{"formula": "Ti13Ni2", "sg": "No. 2", "xc": "r2SCAN+rVV10", "magnetization M [μB/atom]": 0.00}
{"formula": "BeGeAs2", "sg": "I-42d", "xc": "r2SCAN+rVV10", "G-modulus [GPa]": 59, "E-modulus [GPa]": 141}
{"formula": "ZrTaPt6", "sg": "No. 194", "xc": "r²SCAN", "volume per atom [Å3/atom]": 15.9}
{"formula": "ZrTa2C", "sg": "No. 65", "xc": "r2SCAN, from the optical spectrum", "ωp,intra [eV]": 4.32}
{"formula": "ZrSi2O6", "sg": "No. 15", "xc": "HSE", "calculated direct band gap [eV]": 6.96, "volumetric mass density [g/cm3]": 3.49, "E_compound − E_competing phases [meV atom⁻¹]": 48}
{"formula": "CdGaSbTe", "sg": "R3m", "case": "temperature: 300", "xc": "Boltzmann equation in the hybrid HSE06", "mean phonon thermal conductivity at 300 K from Boltzmann transport with the HSE06 hybrid functional [W/m·K]": 8.01, "lowest principal lattice thermal conductivity (LTC) at 300 K from an HSE06 phonon BTE calculation [W/m·K]": 6.73, "lattice thermal conductivity anisotropy ratio κ_max/κ_min at 300 K (BTE, HSE06)": 1.28, "mean relative phonon linewidth at 300 K (BTE, HSE06) [%]": 1.00, "relative coherence contribution to the lattice thermal conductivity at 300 K (BTE, HSE06) [%]": 0.00}
{"formula": "TbCuAsH(103) surface", "sg": "No. 129", "xc": "r²SCAN", "specific surface energy [J/m2]": 1.08}
{"formula": "γ-CuI", "sg": "No. 216", "xc": "r2SCAN+rVV10", "E_form [eV per atom]": -0.17, "measured": "formation enthalpy -67.8 kJ/mol (298.15 K)"}